Co1 Ni2 [C2/c, No. 15] was studied in DFT-r2SCAN, where its n(Co 3d) per atom summed over filled states equals 7.7, its centre of gravity of the occupied Co 3d states with respect to the Fermi energy equals -3.05 eV, its n(Ni 3d) per atom summed over filled states equals 8.8 and its centre of gravity of the occupied Ni 3d states with respect to the Fermi energy equals -2.42 eV. Within DFT-r2SCAN, Nb1 Sn2 Ti3 [P-3m1, No. 164] is found to have a n(Ti 3d) per atom summed over filled states of 3.0, a centre of gravity of the occupied Ti 3d states with respect to the Fermi energy of -1.70 eV, a n(Nb 4d) per atom summed over filled states of 4.5, a centre of gravity of the occupied Nb 4d states with respect to the Fermi energy of -1.87 eV, a n(Sn 5s) per atom summed over filled states of 1.3 and a centre of gravity of the occupied Sn 5s states with respect to the Fermi energy of -8.52 eV. Within r²SCAN+rVV10, C8H16N2O8S2 [P-1, No. 2] is found to have a n(C 2p) per atom summed over filled states of 2.3, a barycentre of the filled part of the C 2p band referenced to the valence band edge Ev of -5.80 eV, a n(H 1s) per atom summed over filled states of 0.6, a barycentre of the filled part of the H 1s band referenced to the valence band edge Ev of -6.57 eV, a n(O 2p) per atom summed over filled states of 4.7 and a barycentre of the filled part of the O 2p band referenced to the valence band edge Ev of -3.79 eV. Bi1 Mg1 O5 Ta1 [Pbca, No. 61] was studied in DFT-r2SCAN, where its n(Bi 6s) per atom summed over filled states equals 1.7, its barycentre of the filled part of the Bi 6s band referenced to the valence band edge Ev equals -8.00 eV, its n(Bi 6p) per atom summed over filled states equals 1.4, its barycentre of the filled part of the Bi 6p band referenced to the valence band edge Ev equals -3.48 eV, its n(Ta 5d) per atom summed over filled states equals 2.3 and its barycentre of the filled part of the Ta 5d band referenced to the valence band edge Ev equals -3.85 eV.